When AlAg2SbS4 in P1 is calculated with HSE, the calculated Eg is 1.84 eV.